Relaxed structures from a DFT study of cyclo[C(CHCH3)CHCHCHCH] adsorbed on Co/Si-terminated CoSi2(110)

They can include metastable forms and reference structures, such as a clean host or a free molecule. Learned potentials proposed many of the starting structures, and made any amorphous part.

A slab (C7Co30H8Si60), relaxed in rev-vdW-DF2 with the first 54 atoms held:
105
Lattice="11.3475 0 0 -3.7825 10.6985 0 0 0 25" pbc="T T F"
Co 0 0 6
Si 6.935 0.446 6
Si 9.456 1.337 6
Co 5.043 1.783 6
Si 0.63 2.229 6
Si 3.152 3.12 6
Co -1.261 3.566 6
Si 5.674 4.012 6
Si 8.195 4.904 6
Co 3.783 5.349 6
Si -0.63 5.795 6
Si 1.891 6.687 6
Co -2.522 7.132 6
Si 4.413 7.578 6
Si 6.935 8.47 6
Co 2.522 8.915 6
Si -1.891 9.361 6
Si 0.63 10.253 6
Si 1.261 0.446 7.891
Co 8.195 0.892 7.891
Si 3.783 1.337 7.891
Si 6.304 2.229 7.891
Co 1.891 2.675 7.891
Si 8.826 3.12 7.891
Si 0 4.012 7.891
Co 6.935 4.458 7.891
Si 2.522 4.904 7.891
Si 5.043 5.795 7.891
Co 0.63 6.241 7.891
Si 7.565 6.687 7.891
Si -1.261 7.578 7.891
Co 5.674 8.024 7.891
Si 1.261 8.47 7.891
Si 3.782 9.361 7.891
Co -0.63 9.807 7.891
Si 6.304 10.253 7.891
Co 0 0 9.783
Si 6.935 0.446 9.783
Si 9.456 1.337 9.783
Co 5.043 1.783 9.783
Si 0.63 2.229 9.783
Si 3.152 3.12 9.783
Co -1.261 3.566 9.783
Si 5.674 4.012 9.783
Si 8.195 4.904 9.783
Co 3.783 5.349 9.783
Si -0.63 5.795 9.783
Si 1.891 6.687 9.783
Co -2.522 7.132 9.783
Si 4.413 7.578 9.783
Si 6.935 8.47 9.783
Co 2.522 8.915 9.783
Si -1.891 9.361 9.783
Si 0.63 10.253 9.783
Si 6.155 10.205 11.401
Co 0.643 6.242 11.616
Si 1.178 0.416 11.706
Co 8.191 0.883 11.662
Si 6.31 2.223 11.691
Si 8.834 3.108 11.688
Si 0.015 4.01 11.707
Co 6.935 4.462 11.651
Si 2.515 4.881 11.679
Si 5.045 5.815 11.658
Si 7.577 6.695 11.687
Si -1.249 7.58 11.703
Co 5.69 8.03 11.659
Si 1.246 8.474 11.689
Si 3.755 9.338 11.677
Si 3.851 1.356 11.809
Co 1.886 2.627 11.758
Co -0.667 9.829 11.753
Co 7.051 10.501 13.281
Si 3.193 3.167 13.547
Co -1.262 3.568 13.541
Si 5.658 4.051 13.479
Si 8.268 4.921 13.474
Co 3.808 5.377 13.508
Si -0.616 5.789 13.539
Si 1.911 6.69 13.502
Co -2.505 7.118 13.545
Co 2.569 8.903 13.531
Si 0.703 10.235 13.531
Si 7.005 0.4 13.579
Si 0.481 1.949 13.56
Si 4.453 7.585 13.578
Si -2.18 9.474 13.557
Si 9.327 1.45 13.724
Co 5.242 1.853 13.722
Si 6.903 8.27 13.718
C 1.538 1.378 15.105
C -1.715 10.58 15.099
C 2.771 2.287 15.247
C -0.185 10.651 15.22
C 3.977 1.401 15.424
C 5.231 1.805 15.894
H 0.87 1.505 15.973
H 2.665 3.045 16.037
H 0.22 10.001 16.011
H -2.143 10.059 15.971
H 5.91 0.993 16.175
H 4.842 3.917 16.295
H 6.53 3.417 16.533
C 5.484 3.093 16.636
H 5.292 2.936 17.713

A slab (C7Co30H8Si60), relaxed in rev-vdW-DF2 with the first 54 atoms held:
105
Lattice="11.3475 0 0 -3.7825 10.6985 0 0 0 25" pbc="T T F"
Co 0 0 6
Si 6.935 0.446 6
Si 9.456 1.337 6
Co 5.043 1.783 6
Si 0.63 2.229 6
Si 3.152 3.12 6
Co -1.261 3.566 6
Si 5.674 4.012 6
Si 8.195 4.904 6
Co 3.783 5.349 6
Si -0.63 5.795 6
Si 1.891 6.687 6
Co -2.522 7.132 6
Si 4.413 7.578 6
Si 6.935 8.47 6
Co 2.522 8.915 6
Si -1.891 9.361 6
Si 0.63 10.253 6
Si 1.261 0.446 7.891
Co 8.195 0.892 7.891
Si 3.783 1.337 7.891
Si 6.304 2.229 7.891
Co 1.891 2.675 7.891
Si 8.826 3.12 7.891
Si 0 4.012 7.891
Co 6.935 4.458 7.891
Si 2.522 4.904 7.891
Si 5.043 5.795 7.891
Co 0.63 6.241 7.891
Si 7.565 6.687 7.891
Si -1.261 7.578 7.891
Co 5.674 8.024 7.891
Si 1.261 8.47 7.891
Si 3.782 9.361 7.891
Co -0.63 9.807 7.891
Si 6.304 10.253 7.891
Co 0 0 9.783
Si 6.935 0.446 9.783
Si 9.456 1.337 9.783
Co 5.043 1.783 9.783
Si 0.63 2.229 9.783
Si 3.152 3.12 9.783
Co -1.261 3.566 9.783
Si 5.674 4.012 9.783
Si 8.195 4.904 9.783
Co 3.783 5.349 9.783
Si -0.63 5.795 9.783
Si 1.891 6.687 9.783
Co -2.522 7.132 9.783
Si 4.413 7.578 9.783
Si 6.935 8.47 9.783
Co 2.522 8.915 9.783
Si -1.891 9.361 9.783
Si 0.63 10.253 9.783
Si 7.415 6.639 11.4
Co 1.903 2.675 11.616
Si 1.275 0.443 11.707
Co 8.195 0.896 11.651
Si 3.776 1.315 11.678
Si 6.305 2.249 11.658
Si 8.837 3.129 11.687
Si 0.011 4.013 11.703
Co 6.95 4.464 11.659
Si 2.506 4.907 11.689
Si 5.015 5.772 11.678
Si -1.344 7.548 11.706
Co 5.669 8.015 11.662
Si 3.788 9.354 11.691
Si 6.311 10.24 11.687
Co 0.593 6.262 11.753
Si 1.328 8.488 11.809
Co -0.636 9.76 11.758
Co 8.311 6.934 13.28
Co 11.345 0.001 13.541
Si 6.918 0.485 13.478
Si 9.529 1.355 13.473
Co 5.068 1.811 13.508
Si 0.645 2.221 13.538
Si 3.171 3.124 13.502
Co -1.244 3.55 13.545
Co 3.829 5.337 13.531
Si 1.963 6.669 13.532
Si 0.67 10.299 13.548
Si 5.714 4.019 13.578
Si -0.92 5.907 13.556
Si 4.482 7.532 13.58
Si -2.042 9.08 13.559
Si 8.163 4.703 13.718
Si 6.805 8.582 13.723
Co 2.719 8.985 13.719
C -0.456 7.013 15.099
C -0.987 8.509 15.105
C 1.074 7.085 15.221
C 0.246 9.418 15.247
C 1.452 8.533 15.425
C 2.707 8.937 15.893
H 1.478 6.435 16.012
H -0.885 6.491 15.971
H -1.656 8.636 15.972
H 0.139 10.176 16.039
H 3.385 8.124 16.175
H 6.095 0.349 16.297
H 4.006 10.556 16.513
C 2.963 10.226 16.63
H 2.786 10.07 17.71

A slab (C7Co30H8Si60), relaxed in rev-vdW-DF2 with the first 54 atoms held:
105
Lattice="11.3475 0 0 -3.7825 10.6985 0 0 0 25" pbc="T T F"
Co 0 0 6
Si 6.935 0.446 6
Si 9.456 1.337 6
Co 5.043 1.783 6
Si 0.63 2.229 6
Si 3.152 3.12 6
Co -1.261 3.566 6
Si 5.674 4.012 6
Si 8.195 4.904 6
Co 3.783 5.349 6
Si -0.63 5.795 6
Si 1.891 6.687 6
Co -2.522 7.132 6
Si 4.413 7.578 6
Si 6.935 8.47 6
Co 2.522 8.915 6
Si -1.891 9.361 6
Si 0.63 10.253 6
Si 1.261 0.446 7.891
Co 8.195 0.892 7.891
Si 3.783 1.337 7.891
Si 6.304 2.229 7.891
Co 1.891 2.675 7.891
Si 8.826 3.12 7.891
Si 0 4.012 7.891
Co 6.935 4.458 7.891
Si 2.522 4.904 7.891
Si 5.043 5.795 7.891
Co 0.63 6.241 7.891
Si 7.565 6.687 7.891
Si -1.261 7.578 7.891
Co 5.674 8.024 7.891
Si 1.261 8.47 7.891
Si 3.782 9.361 7.891
Co -0.63 9.807 7.891
Si 6.304 10.253 7.891
Co 0 0 9.783
Si 6.935 0.446 9.783
Si 9.456 1.337 9.783
Co 5.043 1.783 9.783
Si 0.63 2.229 9.783
Si 3.152 3.12 9.783
Co -1.261 3.566 9.783
Si 5.674 4.012 9.783
Si 8.195 4.904 9.783
Co 3.783 5.349 9.783
Si -0.63 5.795 9.783
Si 1.891 6.687 9.783
Co -2.522 7.132 9.783
Si 4.413 7.578 9.783
Si 6.935 8.47 9.783
Co 2.522 8.915 9.783
Si -1.891 9.361 9.783
Si 0.63 10.253 9.783
Co 8.2 0.91 11.635
Co 1.87 2.676 11.617
Co 6.917 4.442 11.594
Co 0.662 6.245 11.598
Si 1.222 0.464 11.721
Si 3.768 1.36 11.684
Si 6.281 2.223 11.706
Si 8.829 3.145 11.675
Si -0.017 4.031 11.672
Si 2.536 4.895 11.7
Si 5.038 5.765 11.688
Si 7.605 6.633 11.722
Si -1.251 7.524 11.719
Co 5.698 8.019 11.721
Si 1.281 8.461 11.689
Si 3.789 9.385 11.682
Co -0.653 9.797 11.727
Si 6.31 10.29 11.718
Si 4.309 7.506 13.445
Si 0.742 10.309 13.443
Si 9.422 1.437 13.543
Si 0.595 2.324 13.521
Si 7.012 8.447 13.473
Si -1.929 9.304 13.499
Si 6.97 0.481 13.564
Co 5.01 1.818 13.574
Si 3.055 3.072 13.563
Co -1.297 3.678 13.556
Si 5.732 4.04 13.575
Si 8.046 4.791 13.564
Co 3.786 5.298 13.567
Si -0.433 5.809 13.56
Si 1.869 6.666 13.583
Co 2.545 8.928 13.557
Co 11.313 0.072 13.655
Co -2.442 6.939 13.678
C 7.07 8.397 15.415
C -1.967 9.22 15.453
C 8.028 7.254 15.623
C -1.996 7.725 15.639
C 7.926 9.648 15.554
C 11.223 0.203 15.902
H 7.698 6.296 16.02
H -1.144 7.183 16.048
H 6.133 8.396 15.984
H -1.235 9.794 16.031
H 10.15 0.247 16.119
H 1.748 1.278 16.212
H 0.288 2.265 16.419
C 0.71 1.261 16.572
H 0.726 1.074 17.662

A slab (C7Co30H8Si60), relaxed in rev-vdW-DF2 with the first 54 atoms held:
105
Lattice="11.3475 0 0 -3.7825 10.6985 0 0 0 25" pbc="T T F"
Co 0 0 6
Si 6.935 0.446 6
Si 9.456 1.337 6
Co 5.043 1.783 6
Si 0.63 2.229 6
Si 3.152 3.12 6
Co -1.261 3.566 6
Si 5.674 4.012 6
Si 8.195 4.904 6
Co 3.783 5.349 6
Si -0.63 5.795 6
Si 1.891 6.687 6
Co -2.522 7.132 6
Si 4.413 7.578 6
Si 6.935 8.47 6
Co 2.522 8.915 6
Si -1.891 9.361 6
Si 0.63 10.253 6
Si 1.261 0.446 7.891
Co 8.195 0.892 7.891
Si 3.783 1.337 7.891
Si 6.304 2.229 7.891
Co 1.891 2.675 7.891
Si 8.826 3.12 7.891
Si 0 4.012 7.891
Co 6.935 4.458 7.891
Si 2.522 4.904 7.891
Si 5.043 5.795 7.891
Co 0.63 6.241 7.891
Si 7.565 6.687 7.891
Si -1.261 7.578 7.891
Co 5.674 8.024 7.891
Si 1.261 8.47 7.891
Si 3.782 9.361 7.891
Co -0.63 9.807 7.891
Si 6.304 10.253 7.891
Co 0 0 9.783
Si 6.935 0.446 9.783
Si 9.456 1.337 9.783
Co 5.043 1.783 9.783
Si 0.63 2.229 9.783
Si 3.152 3.12 9.783
Co -1.261 3.566 9.783
Si 5.674 4.012 9.783
Si 8.195 4.904 9.783
Co 3.783 5.349 9.783
Si -0.63 5.795 9.783
Si 1.891 6.687 9.783
Co -2.522 7.132 9.783
Si 4.413 7.578 9.783
Si 6.935 8.47 9.783
Co 2.522 8.915 9.783
Si -1.891 9.361 9.783
Si 0.63 10.253 9.783
Co 8.216 0.88 11.621
Si 6.33 2.206 11.645
Si 8.76 3.118 11.631
Co 6.883 4.442 11.619
Co 0.637 6.25 11.581
Si 7.539 6.649 11.645
Co 5.712 8.035 11.603
Si 1.256 0.446 11.736
Si 3.757 1.355 11.694
Si -0.038 4.062 11.676
Si 2.512 4.932 11.705
Si 5.039 5.828 11.68
Si -1.263 7.544 11.695
Si 1.294 8.425 11.666
Si 3.829 9.356 11.674
Si 6.319 10.255 11.688
Co 1.862 2.691 11.778
Co -0.654 9.786 11.775
Si 0.915 10.236 13.32
Si 9.395 1.462 13.547
Co 5.163 1.748 13.467
Si 0.361 2.378 13.51
Co 9.814 3.816 13.481
Co 3.757 5.591 13.529
Co 8.807 6.815 13.491
Co 2.664 8.762 13.543
Co 11.337 0.025 13.589
Si 7.06 0.36 13.61
Si 3.23 3.235 13.584
Si 5.55 4.079 13.592
Si -0.488 5.852 13.577
Si 1.739 6.649 13.6
Si 7.025 8.411 13.558
Si -1.937 9.13 13.634
Si 4.722 7.688 13.658
Si 7.779 4.796 13.771
C 0.916 0.833 15.298
C 1.075 2.349 15.283
C 2.583 2.622 15.347
C 2.248 0.265 15.504
C -1.326 9.495 15.468
C 3.188 1.27 15.562
H -0.257 9.235 15.557
H 4.24 1.12 15.826
H 0.073 0.409 15.872
H 0.471 2.907 16.011
H 2.882 3.376 16.092
H -1.955 7.623 16.382
H 8.128 8.869 16.393
C -2.136 8.702 16.501
H -1.845 8.996 17.523

A slab (C7Co30H8Si60), relaxed in rev-vdW-DF2 with the first 54 atoms held:
105
Lattice="11.3475 0 0 -3.7825 10.6985 0 0 0 25" pbc="T T F"
Co 0 0 6
Si 6.935 0.446 6
Si 9.456 1.337 6
Co 5.043 1.783 6
Si 0.63 2.229 6
Si 3.152 3.12 6
Co -1.261 3.566 6
Si 5.674 4.012 6
Si 8.195 4.904 6
Co 3.783 5.349 6
Si -0.63 5.795 6
Si 1.891 6.687 6
Co -2.522 7.132 6
Si 4.413 7.578 6
Si 6.935 8.47 6
Co 2.522 8.915 6
Si -1.891 9.361 6
Si 0.63 10.253 6
Si 1.261 0.446 7.891
Co 8.195 0.892 7.891
Si 3.783 1.337 7.891
Si 6.304 2.229 7.891
Co 1.891 2.675 7.891
Si 8.826 3.12 7.891
Si 0 4.012 7.891
Co 6.935 4.458 7.891
Si 2.522 4.904 7.891
Si 5.043 5.795 7.891
Co 0.63 6.241 7.891
Si 7.565 6.687 7.891
Si -1.261 7.578 7.891
Co 5.674 8.024 7.891
Si 1.261 8.47 7.891
Si 3.782 9.361 7.891
Co -0.63 9.807 7.891
Si 6.304 10.253 7.891
Co 0 0 9.783
Si 6.935 0.446 9.783
Si 9.456 1.337 9.783
Co 5.043 1.783 9.783
Si 0.63 2.229 9.783
Si 3.152 3.12 9.783
Co -1.261 3.566 9.783
Si 5.674 4.012 9.783
Si 8.195 4.904 9.783
Co 3.783 5.349 9.783
Si -0.63 5.795 9.783
Si 1.891 6.687 9.783
Co -2.522 7.132 9.783
Si 4.413 7.578 9.783
Si 6.935 8.47 9.783
Co 2.522 8.915 9.783
Si -1.891 9.361 9.783
Si 0.63 10.253 9.783
Co 1.886 2.685 11.62
Co 6.916 4.429 11.625
Co 0.616 6.226 11.603
Co 5.689 8.021 11.617
Si 1.248 0.469 11.692
Co 8.2 0.892 11.717
Si 3.786 1.397 11.711
Si 6.268 2.228 11.738
Si 8.834 3.149 11.693
Si -0.015 4.007 11.708
Si 2.523 4.913 11.674
Si 5.03 5.803 11.661
Si 7.573 6.664 11.704
Si -1.269 7.557 11.695
Si 1.273 8.416 11.659
Si 3.78 9.32 11.713
Co -0.611 9.823 11.725
Si 6.328 10.24 11.693
Si 0.752 10.295 13.374
Si 6.994 0.42 13.508
Si 9.571 1.413 13.463
Si 5.664 4.066 13.529
Co 3.778 5.365 13.522
Si 1.853 6.624 13.537
Si 4.448 7.581 13.527
Si -1.987 9.295 13.469
Co 0.012 0.007 13.57
Si 0.689 2.266 13.595
Si 3.068 3.168 13.554
Co -1.274 3.624 13.582
Si 8.09 4.854 13.579
Si -0.529 5.844 13.575
Co 8.832 7.075 13.578
Si 6.893 8.444 13.567
Co 2.495 8.883 13.638
Co 5.028 1.819 13.781
C 4.552 0.225 15.405
C 1.341 9.518 15.388
C 6.955 0.349 15.493
C 2.775 9.601 15.55
C 5.682 1.135 15.608
H 0.726 8.687 15.733
H 3.553 0.405 15.807
C 5.596 2.536 15.781
H 6.573 3.022 15.891
H 7.82 0.688 16.07
H 3.359 8.87 16.108
H 4.331 4.234 16.248
H 3.53 2.665 16.467
C 4.489 3.191 16.567
H 4.768 3.209 17.635
